Calculated properties

Formula, Method, Remark, Bond dissociation energy at 0 K [eV]
cleavage of the GeH(GeH3)–H bond in gas-phase GeH2(GeH3), ωB97M-V//ωB97X-D3(BJ), not checked against measurements, 2.43
the gas-phase dissociation Si(SiCl3)Cl2 → Si(SiCl3)Cl + Cl, PBE0-D3(BJ)//ωB97X-D3(BJ), not checked against measurements, 3.61
gas-phase dissociation PH2(SiMe3) → PH2 + SiMe3, PBE0-D3(BJ)//ωB97X-D3(BJ), not checked against measurements, 3.14
the gas-phase dissociation ZnClI → ZnCl + I, CCSD(T)//ωB97X-D3(BJ), not checked against measurements, 3.30
the gas-phase dissociation WCl5 → WCl4 + Cl, r2SCAN-D4//ωB97X-D3(BJ), not checked against measurements, 2.92
gas-phase dissociation GaCl3(PMe3) → GaCl3 + PMe3, B2GP-PLYP-D3(BJ)//ωB97X-D3(BJ), not checked against measurements, 1.67
the gas-phase dissociation BFCl2 → BCl2 + F, ωB97M-V//ωB97X-D3(BJ), not checked against measurements, 7.17
gas-phase dissociation BMe3(NMe3) → BMe2(NMe3) + CH3, ωB97M-V//ωB97X-D3(BJ), not checked against measurements, 4.14